Calculated properties

1. SrCu2O3 in Cmmm, (100) facet, 5.9 Å film: SevenNet-0 (machine-learned potential) surface energy per unit area 0.75 J/m²